We ran LAK on r2SCAN geometries on an O atom (bonded to 1 In and 2 Ga; 3.69 Å from the defect) at an O vacancy holding one H (charge -1; as H on metal; the missing O was bonded to 1 In and 2 Ga; nearest metals Ga at 1.8 Å, Ga at 2.0 Å, In at 2.5 Å, Zn at 3.3 Å and Ga at 3.4 Å) in amorphous In-Ga-Zn-O (In:Ga:Zn = 1:4:1) (remark: such values missed their lab check; a learned potential made the glass; it may ionize in a larger cell; metals trap two of the electrons, and in HSE06 such forms are almost never as stable as charge +1) and found that its NQCC C_Q for ¹⁷O is 5.98 MHz.

When an O atom (bonded to 2 In and 2 Zn at 1.93 to 2.26 Å) in amorphous indium zinc oxide with an atomic In:Zn ratio of 1:2 (defect-free, quenched sample 5) is calculated with LAK on r2SCAN geometries (remark: such values missed their lab check; a learned potential made the glass), the NQCC C_Q for ¹⁷O is 2.50 MHz.

When an O atom (bonded to 3 In and 1 Ga; 3.01 Å from the defect) at interstitial H (charge +1; as a hydroxyl; nearest metals In at 2.6 Å, In at 2.6 Å, Ga at 2.6 Å, Ga at 2.7 Å and In at 3.0 Å) in amorphous In-Ga-Zn-O (In:Ga:Zn = 3:2:1) is calculated with r²SCAN (remark: such values missed their lab check; a learned potential made the glass), the NQCC C_Q for ¹⁷O is 3.14 MHz and the electric field gradient asymmetry parameter is 0.41.

We ran LAK on r2SCAN geometries on an O atom (bonded to 1 In and 3 Ga at 1.92 to 2.27 Å) in amorphous indium gallium oxide with an atomic In:Ga ratio of 1:5 (defect-free, quenched sample 7) (remark: such values missed their lab check; a learned potential made the glass) and found that its NQCC C_Q for ¹⁷O is -1.76 MHz.

When an O atom (bonded to 3 Ga; 3.28 Å from the defect) at an O vacancy (charge +2; the missing O was bonded to 2 Ga and 1 Zn; nearest metals Zn at 2.0 Å, Ga at 2.2 Å, Ga at 2.9 Å, Zn at 3.3 Å and Ga at 3.5 Å) in amorphous Ga-Zn oxide (Ga:Zn = 1:1) is calculated with HSE06 on r2SCAN geometries (remark: such values missed their lab check; a learned potential made the glass), the NQCC C_Q for ¹⁷O is 6.27 MHz.

When an O atom (bonded to 2 In and 2 Zn; to 2 In and 1 Zn without the defect; 2.94 Å from the defect) at interstitial H (charge -1; as H on metal; nearest metals Zn at 1.6 Å, Zn at 1.8 Å, Zn at 2.9 Å, In at 2.9 Å and In at 3.1 Å) in amorphous indium zinc oxide with an atomic In:Zn ratio of 2:1 is calculated with HSE06 on r2SCAN geometries (remark: such values missed their lab check; a learned potential made the glass; usually not the lowest form at this charge), the NQCC C_Q for ¹⁷O is 3.83 MHz.

We ran HSE06 on r2SCAN geometries on an O atom (bonded to 2 In and 1 Ga; 2.76 Å from the defect) at interstitial H (charge -1; as H on metal; nearest metals In at 1.8 Å, Ga at 1.9 Å, Ga at 2.6 Å, In at 2.7 Å and Ga at 3.2 Å) in amorphous In-Ga oxide (In:Ga = 1:2) (remark: such values missed their lab check; a learned potential made the glass; usually not the lowest form at this charge) and found that its NQCC C_Q for ¹⁷O is 6.91 MHz.

When an O atom (bonded to 1 In, 1 Ga and 1 Zn at 1.81 to 2.07 Å) in amorphous In-Ga-Zn-O (In:Ga:Zn = 2:3:1) (defect-free, quenched sample 8) is calculated with r2SCAN with semicore states (remark: such values missed their lab check; a learned potential made the glass), the NQCC C_Q for ¹⁷O is 4.33 MHz.